Crystal  Symmetry  Functional  Result  measured
orthorhombic CsAgCl₂  -  HSE06 hybrid DFT  theoretical band gap 3.8 eV  optical gap 4.38 eV (powder, indirect, microcrystals grown with NaCl additive (Na/Ag = 0.5), Tauc plot)
Sr₂Ti₃O₈  C2/m, no. 12  r2SCAN meta-GGA  cell volume per atom 13 Å³ per atom  -
Zn₂Ge₂AsP₃  Fmm2, no. 42  r2SCAN+D4  magnetic moment per atom 0.0 Bohr magnetons per atom  -
K₂NiTe₄  I4/m, no. 87  HSE06 hybrid DFT  theoretical band gap 0.6 eV  -
Cs₂CdVBr₆  Fm3̄m, no. 225  r2SCAN+U+rVV10  electron effective mass 0.31 m0  -
ScMoB₃  Cmcm, no. 63  r2SCAN meta-GGA  magnetic moment per atom 0.0 Bohr magnetons per atom  -
thallium indium disulfide  R3̄m, no. 166  r2SCAN meta-GGA  heat of formation -0.7 eV atom⁻¹  -
MgCoSb  F4̄3m, no. 216  r2SCAN meta-GGA  cell volume per atom 18 Å³ per atom  -